crystal & symmetry & system & method & r.m.s. atomic displacement √⟨u²⟩ relative to the lattice sites [Å] & largest principal strain against the perfect crystal at equal volume, in any cell, uncertain by up to 2 points [%] \\
\hline
copper (Cu) & Fm$\bar{3}$m & randomly distributed Pd_Cu substitutional defects, concentration of 25.0 per 100 host sites & GGA-PBEsol & 0.08 & 0.3 \\
scandium trialuminide (Al$_{3}$Sc) & Pm$\bar{3}$m & randomly distributed Ar_Sc substitutional defects, 12% of Sc sites, equivalent to 2.9 per 100 total lattice sites & GGA-PBEsol & 0.04 & 0.1 \\